DFT results

With r2SCAN linear response, Monte Carlo, we obtain for double perovskite Sr₂CrOsO₆ in #225 (transition: Curie) a Curie temperature from linear-response exchange parameters of 604 K. In the lab, Sr2CrOsO6 (Fm-3m) shows a Curie temperature of 725 K (double perovskite).
Calculations on LaScS₃ in #62 with DFT-HSE06 yield a theoretical energy band gap of 2.78 eV.
Calculations on tungsten oxydichloride in #141 with DFT-r2SCAN yield an E_form of -1.35 eV per atom. In the lab, WOCl2 (phase not stated) shows a formation enthalpy of -648 kJ/mol (298 K).
With r2SCAN+D4, we obtain for HfONH in #62 a formation energy with respect to competing phases of 33 meV per atom.